Calculated properties

cerium-doped HfO2 in the polar Pca2_1 phase, Ce on 37.5% of cation sites, fully relaxed, single Hf20Ce12O64 SQS
functional: r²SCAN+rVV10
remark: the polar phase is strongly distorted; linear only in small fields
mean strain-clamped static permittivity, electronic plus ionic: 37.2
ε_11^S (static, a = long axis): 24.7
clamped static relative permittivity along b: 30.3
polar-axis (c) static dielectric constant, strain-clamped: 56.6